DFT results

crystal  system  method  ground-state multiplicity
gaseous FeF(CO)  name: carbonylfluoroiron  ωB97M-V//ωB97X-D3(BJ)  4
gaseous VOBr⁻  anion of: bromooxovanadium  ωB97M-V//ωB97X-D3(BJ)  4